First-principles data

Task: estimate the r2SCAN + harmonic transition-state theory result for a Ge dangling bond (backed by three O) near the interface of GeO2 on Ge(001) (3.7 Å into the amorphous GeO2 from interface 2, total charge 0, reaction: Ge• + H2O → Ge-OH + H) (remark: one path at one site in one model; the released atom ends up bonded, not free; only H's modes are counted; no tunnelling; not checked against measurements).
Answer: kinetic isotope effect on the reverse rate, hydrogen over deuterium (at 125 °C) 2.3 and kinetic isotope effect on the reverse rate, hydrogen over deuterium (at 400 °C) 1.8

Task: estimate the HSE06 result for interstitial O near the interface of amorphous HfO2 on amorphous InGa3Zn2O8 (3.4 Å into the amorphous HfO2 from interface 2, bonded to 2 Hf + 1 O at charge +2, bonded to 3 Hf at charge -2) (remark: one site in one model).
Answer: net spin moment (charge state +2) 0.00 μB, length of the O atom's shortest bond, to O (charge state +2) 1.468 Å and intrinsic atomic orbital (IAO) charge of the O atom (charge state +2) -0.41 e

Q: What does r2SCAN+rVV10 on r2SCAN geometries give for one impact of a neutral 5 eV F atom on fluorinated monoclinic HfO2(-111) surface with 18.3 F atoms per nm² (incident along the normal, aimed at a point 0.1 Å from the highest Hf atom, on a line that passes 0.54 Å from F 1.8 Å above the top and 0.10 Å from Hf at the top, slab at 0 K) (remark: not checked against measurements; one trajectory, not a mean)?
A: The lasting energy change (of the relaxed slab holding the F and whatever left it, at rest, over the untouched slab and the free projectile) is -1.04 eV.

Q: What does r2SCAN give for In on Ga's site next to Si on Ga's site in β-Ga2O3 [C2/m] (charge +1, on the Ga site with 6 O at 1.94 to 2.07 Å and the Ga site with 4 O at 1.84 to 1.87 Å) (remark: such values missed their lab check, which had only other elements)?
A: The initial-state Ga 2p binding-energy shift from the perfect crystal (one atom 4.7 Å from the defect's centre) is 0.22 eV.

Task: estimate the r2SCAN+rVV10 result for a 4-layer GaS stack in AbbA BccB CbbC AccA stacking order (sites lettered from the bottom, anions in capitals).
Answer: lattice constant (fixed at the lone layer's) 3.576 Å

Task: estimate the r2SCAN result for an O atom (bonded to 1 In and 2 Zn at 1.95 to 2.12 Å) in In-Zn-O in the amorphous phase (In:Zn at. ratio 1:3) (defect-free, quenched sample 7) (remark: such values missed their lab check; a learned potential made the glass; the sign means little, as η is near 1).
Answer: quadrupole coupling C_Q of ¹⁷O -2.30 MHz and field-gradient asymmetry η 0.97

Task: estimate the r2SCAN molecular dynamics result for a recoiling N atom in GaN [P63mc] (wurtzite structure, bonded to 4 Ga, 192-atom cell at 0 K, kicked along [0.19 0.81 -1 0.17], 14° from pointing at a bonded neighbour, on a line that passes 0.5 Å from the Ga atom 1.9 Å ahead).
Answer: farthest excursion of the struck atom (after a recoil of 11.9 eV) 1.13 Å, farthest excursion of the struck atom (after a recoil of 14.3 eV) 1.20 Å, farthest excursion of the struck atom (after a recoil of 17.2 eV) 1.56 Å, farthest excursion of the struck atom (after a recoil of 18.8 eV) 1.88 Å and farthest excursion of the struck atom (after a recoil of 20.6 eV) 3.20 Å

Q: What does harmonic transition-state theory on optB88-vdW//rev-vdW-DF2 give for the reaction Pt(CH3)3(Cp)* → Pt(CH3)3* + (Cp)* on Si-terminated PtSi(011) (axes b < a < c) precovered with 17.7 Pt per nm² (1.58 nm² cell) (remark: the same calculation in rev-vdW-DF2 missed its lab check on clean surfaces' barriers; an adsorbed state may be short-lived; the barrier may be far too high, as the path may not begin at the reactant's lowest pose; the surface itself rearranges; may be too fast, as any rise to the separated fragments isn't counted)?
A: The log10 of the forward rate constant in s⁻¹ (200 °C) is 7.0, the log10 of the forward rate constant in s⁻¹ (300 °C) is 7.8 and the log10 of the forward rate constant in s⁻¹ (400 °C) is 8.5.